{"compound": "orthorhombic Cs4Br2IClF4", "space_group": "Amm2, No. 38", "method": "WC", "remark": "doubtful: it includes the strain energy of another functional's geometry", "E_mix (ref. Cs2BrClF2 and Cs2BrIF2, both I4mm) [meV/atom]": 6.509}